S2Se2SnV (No. 164) was studied in DFT-LDA, where its average DOS within approximately ±0.2 eV of the Fermi level equals 0.334 states/eV per atom, its near-EF spin polarization equals 18.54 %, its GH equals 26.96 GPa, its E_VRH equals 65.84 GPa, its stiffness matrix element C11 equals 123.0 GPa and its stiffness matrix element C12 equals 19.97 GPa.